With LAK on r2SCAN geometries, we obtain for GaAs (space group F-43m) doped with 3.4×10²⁰ cm⁻³ Zr occupying 1.56% of the Ga sublattice (regularly spaced neutral dopants, constrained to the pristine r2SCAN cell, no SO coupling) (remark: the same calculation in HSE06 missed its lab check) a theoretical doping-induced band gap change between the host-like band edges of 0.064 eV.
Calculations on interstitial Cu at the Ga core of the 90° Shockley partial in GaSb in F-43m (Burgers vector 1/6⟨112⟩, line along ⟨110⟩, glide plane (111), core structure: glide set, with the double-period reconstruction, one defect per 17.3 Å of line) with r2SCAN (remark: this method missed its lab check in Si; includes the potential of a charged line, which depends on the cell) yield a dislocation binding energy of the defect with charge +1, positive if attractive of 0.74 eV.
Calculations on an O atom (bonded to 1 In and 2 Ga; 2.95 Å from the defect) at an O vacancy holding one H (charge +1; as H on metal; the missing O was bonded to 1 In, 1 Ga and 1 Zn; nearest metals Ga at 1.9 Å, Zn at 1.9 Å, In at 2.2 Å, Ga at 3.5 Å and Ga at 3.5 Å) in a-InGaZnO₄ model prepared by cooling at 3 K/ps with r2SCAN (remark: such values missed their lab check; a learned potential made the glass) yield a C_Q(¹⁷O) of 5.66 MHz and an EFG asymmetry parameter η of 0.59.
Calculations on the reaction Rh(cod)(Cp)* → Rh(cyclo[CCH2CH2CHCHCH2CH2CH])(Cp)* + H* on Rh(211) precovered with 1.1 (Cp) per nm² (1.78 nm² cell, cod: 1,5-cyclooctadiene) with r2SCAN+rVV10//rev-vdW-DF2 (remark: the same calculation in rev-vdW-DF2 missed its lab check on clean surfaces' barriers; the slab's lower magnetic state isn't used) yield an apparent activation barrier, referenced to the gas-phase reactant of -2.61 eV and a difference in gas-referenced transition-state energy between the covered and clean surfaces (covered − clean) of 0.83 eV.